Simulation summary

Formula & Space group & System & Method & Remark & Result \\
\hline
Al2AsP & P3m1 & +3% biaxial strain in the (10-10) plane, other dimensions held & GGA-PBE & - & strain-induced change in total energy 20.91 meV/atom; mean biaxial stress (tension positive) 4.783 GPa \\
CoNi3Ge2Si2 & Pm, #6 & biaxial ε∥ = +2.4%, (001) plane & SevenNet-0 (machine-learned potential) & - & strain-induced change in total energy 6.176 meV/atom; mean biaxial stress (tension positive) 3.128 GPa \\
lithium iron nitride & Ibam, #72 & external pressure of 4 GPa & GGA-PBEsol & - & V/N 8 Å3/atom \\
W2MoGe2Si4 & Cm, #8 & - & GGA-PBE & - & DOS near EF (about ±0.2 eV) 0.132 states/eV per atom \\
NbRu3O8 & Cmmm, #65 & -4.5% strain applied along the [100] axis & GGA-PBE & - & unit cell dimension a 6.382 angstrom; lattice parameter b 6.647 angstrom; cell parameter along the c axis 6.139 angstrom; density 6.684 g/cc; mean nearest-neighbor separation 1.964 angstrom; minimum distance from Ru to its nearest neighbors 1.902 angstrom \\
SrSc2B2O7 & R32, #155 & - & MACE-MPA-0 (machine-learned potential) & - & V/N 17 Å3/atom \\
CsW2O6 & Fd-3m, #227 & - & PW91 & doubtful: it includes the strain energy of another functional's geometry & ΔHf -2.2 eV atom⁻¹ \\
iridium oxide & P42/mnm, #136 & +2% equibiaxial strain in (110), other strain components zero & r²SCAN & - & mean nearest-neighbor separation 1.994 angstrom; minimum distance from Ir to its nearest neighbors 1.975 angstrom; maximum first-shell bond length around iridium 2.040 angstrom \\
AlCoPtNi & Pmmm, #47 & -1% strain applied along the [001] axis & GGA-PBEsol & - & unit cell dimension a 3.639 angstrom; lattice parameter b 3.671 angstrom; cell parameter along the c axis 3.667 angstrom; density 11.51 g/cc; mean nearest-neighbor separation 2.583 angstrom; minimum distance from Al to its nearest neighbors 2.583 angstrom \\
MgZn5O6 & R3 & - & SevenNet-l3i5+D3(BJ) (machine-learned potential) & - & ΔHf -1.7 eV atom⁻¹ \\
SiO2 & I41/amd & -1.6% uniaxial strain along [100] & GGA-PBE & - & strain-induced change in total energy 3.018 meV/atom; σ (uniaxial, tension positive) -6.599 GPa \\
ZrV4N5 & Immm & - & GFN1-xTB (tight binding) & doubtful: it relaxed to a cell whose proportions differ from the given one's by over 8% & V/N 9 Å3/atom \\
InAlPAs & Pmm2, #25 & under +4.5% shear between [100] and [001] & PBEsol+D3(BJ) & - & hole effective mass (harmonic mean over directions) 0.206 m_0; strain-induced change in total energy 6.881 meV/atom; shear stress 2.097 GPa \\
NaLi3H4 & Pmmm, #47 & biaxial ε∥ = +0.75%, (100) plane & LDA & - & average electron effective mass 0.35 m_0 \\
β-tin nitride & - & biaxial ε∥ = -1%, (11-20) plane & PET-OMat-S+D3(BJ) (machine-learned potential) & - & V/N 17 Å3/atom \\
GaAl3S6 & R3, #146 & - & SCAN & doubtful: it includes the strain energy of another functional's geometry & ΔHf -1.1 eV atom⁻¹ \\